Calculated properties

Formula  Space group  Case  Method  Distance between the Ti-N neighbours that the load stretches most (at 12.5% tensile strain) [Å]  Distance between the Ti-N neighbours that the load stretches most (at 13.8% tensile strain) [Å]  Distance between the Ti-N neighbours that the load stretches most (at 15% tensile strain) [Å]  Distance between the Ti-N neighbours that the load stretches most (at 17.5% tensile strain) [Å]
titanium nitride  Fm-3m  periodically ordered alloy containing 1 Hf_Ti per 8 Ti lattice sites, neutral Ti7HfN8 cell of symmetry Fm-3m, in tension along [100], other stresses relaxed  r2SCAN  2.431  2.469  2.502  2.576